{"formula": "PtSiTa", "sg": "Pnma, no. 62", "xc": "LAK", "density of states within about 0.4 eV of the Fermi level [states/eV per atom]": 0.471}
{"formula": "alpha-strontium metasilicate", "case": "+1.2% (001) biaxial strain", "xc": "r2SCAN", "remark": "without LO-TO splitting", "top optical phonon [cm-1]": 1144}
{"formula": "Cu₇Pd", "sg": "Fm3̄m, no. 225", "xc": "r2SCAN", "energy of formation [eV/atom]": -0.05}
{"formula": "ordered In₀.₄Ga₀.₄Al₀.₂Sb", "sg": "Imm2, no. 44", "xc": "r2SCAN", "lowest optical phonon at the zone centre (negative if imaginary) [cm⁻¹]": 41.05}
{"formula": "Ca₂Se₃", "sg": "I4₁md, no. 109", "xc": "PET-OMat-S (machine-learned potential)", "remark": "without LO-TO splitting", "top optical phonon [cm-1]": 209}
{"formula": "ordered PtI₁.₂₅Br₀.₇₅", "sg": "P1, no. 1", "xc": "MGGAC", "mean electron mass [m_e]": 1.01}
{"formula": "ordered In₀.₂Ga₀.₂Al₀.₆Sb", "sg": "Imm2, no. 44", "xc": "LDA", "volume [Å³/atom]": 29.3}
{"formula": "Au₂BaSc", "sg": "P4/mmm, no. 123", "xc": "PBEsol", "lowest optical phonon at the zone centre (negative if imaginary) [cm⁻¹]": 61.05, "resistivity from phonons at 300 K (in the basal plane) [μΩ cm]": 35.31, "resistivity from phonons at 300 K (along c) [μΩ cm]": 33.93, "electron-phonon coupling constant λ": 0.559, "electrons' mean free path at 300 K [nm]": 3.678}
{"formula": "RhCu2In", "sg": "P4/mmm", "case": "+2.4% uniaxial strain along [001]", "xc": "r2SCAN", "remark": "without LO-TO splitting", "top optical phonon [cm-1]": 227}
{"formula": "ordered Cd₀.₄Mg₀.₄Zn₀.₂Se", "sg": "R3m, no. 160", "xc": "Hartree-Fock", "computed smallest direct gap [eV]": 7.880}
{"formula": "SnPb2O4", "sg": "P1", "xc": "TASK", "computed band gap [eV]": 2.86}
{"formula": "MgScIrRh", "sg": "F-43m", "xc": "SevenNet-l3i5 (machine-learned potential)", "remark": "without LO-TO splitting", "top optical phonon [cm-1]": 265}